Simulation summary

1. Tc3Ni7 (space group C2/m): DFT-r2SCAN magnetic moment per atom 0.0 μB per atom
2. rhombohedral AgGeAsSe (space group R3m): DFT-r2SCAN magnetic moment per atom 0.0 μB per atom
3. tetragonal Ni6InTe2 (space group I-4m2): DFT-r2SCAN magnetic moment per atom 0.0 μB per atom
4. triclinic La2W2O9 (space group P-1): r²SCAN+rVV10 magnetic moment per atom 0.0 μB per atom
5. B2 ScAu: DFT-r2SCAN magnetic moment per atom 0.0 μB per atom
6. TmHI2 (space group P63/mmc): rev-vdW-DF2 (remark: 4f moments left out) magnetic moment per atom 0.0 μB per atom
7. orthorhombic V2SiO5 (space group Fddd): r²SCAN+U magnetic moment per atom 0.0 μB per atom
8. monoclinic Cd2InSb5 (space group C2/m): r²SCAN+rVV10 magnetic moment per atom 0.0 μB per atom
9. orthorhombic Mn3Pt5 (space group Cmmm): DFT-r2SCAN magnetic moment per atom 0.5 μB per atom
10. trigonal MnI2 (space group P-3m1): optB86b-vdW magnetic moment per atom 0.0 μB per atom
11. orthorhombic Y3GaC3 (space group Pmma): r²SCAN+rVV10 magnetic moment per atom 0.0 μB per atom
12. tetragonal CaPbTe2 (space group I41/amd): r²SCAN+rVV10 magnetic moment per atom 0.0 μB per atom